Q: What does r2SCAN give for Pb2CdSnTe4 in No. 166?
A: The electron effective mass m* is 0.13 m0.

Q: What does PBEsol give for MgGe2Sn2O5 in No. 8 (lattice fixed to that of MgCd2Sn2O5) (remark: doubtful: a control may not isolate what it is meant to, or may not be quite as described)?
A: The electron effective mass m* is 0.58 m0.

Task: estimate the BLYP result for LaOs2Hg2C in No. 123 (lattice fixed to that of LaOs2Zn2C).
Answer: N(E) within ~0.2 eV of EF 0.477 states/eV per atom

Task: estimate the TM result for MgFeSn in No. 129 (parallel spin configuration).
Answer: cell volume per atom 18.3 Å3/atom

Task: estimate the r2SCAN result for CoAg in No. 166.
Answer: N(E) within ~0.2 eV of EF 0.510 states/eV per atom, mean Fermi velocity ⟨vF⟩ 5.549 10⁵ m/s, spin polarization near the Fermi level -50.64 %, maximum atom-resolved spin moment 2.057 μB and orbital magnetic moment of the most magnetic element 0.103 μB

Task: estimate the rev-vdW-DF2 result for La2NBr2 in No. 164.
Answer: theoretical Eg 0.00 eV

Task: estimate the HSE06 result for La4ScGa3O12 in No. 2.
Answer: theoretical Eg 6.06 eV

Task: estimate the LDA result for LaFCl2 in No. 160.
Answer: theoretical Eg 4.08 eV

Task: estimate the PET-OMat-S (machine-learned potential) result for Os2Ni9As in No. 123.
Answer: C44 81.03 GPa, Hill-averaged Poisson ratio 0.363, polycrystalline longitudinal sound velocity 5.016 km s⁻¹, isotropic aggregate VS 2.329 km s⁻¹ and ΘD (elastic) 344.0 K

Q: What does LDA give for CdZn4Se3Te2 in Cm (+1.6% biaxial strain in the (001) plane) (remark: doubtful)?
A: The orientationally averaged effective hole mass (harmonic average) is 0.148 m0.

Q: What does HSE06 give for B11 TiAu in No. 129 (biaxially strained by +2% in the (001) plane, cell otherwise fixed)?
A: The N(E) within ~0.2 eV of EF is 0.414 states/eV per atom and the mean Fermi velocity ⟨vF⟩ is 5.567 10⁵ m/s.

Task: estimate the rVV10 result for C6H14O5 in No. 5 (under 4.5 GPa).
Answer: theoretical Eg 5.80 eV

Task: estimate the rVV10 result for Si2H2Cl4 in No. 14 (+0.5% uniaxial deformation along [001]).
Answer: cell volume per atom 22.3 Å3/atom

Q: What does MACE-MPA-0 (machine-learned potential) give for La2PAs in No. 123?
A: The Hill-averaged shear modulus GH is 44.65 GPa, the E_Hill is 109.1 GPa, the C11 is 122.0 GPa, the C12 is 50.00 GPa, the C13 is 23.86 GPa and the C33 is 148.8 GPa.

Task: estimate the PET-OMat-S (machine-learned potential) result for CuV2S6 in C2/m (remark: doubtful: it includes the strain energy of another functional's geometry).
Answer: formation energy -0.48 eV per atom

Q: What does MS2 give for Mg3ZnSeTe3 in No. 156?
A: The theoretical Eg is 1.96 eV.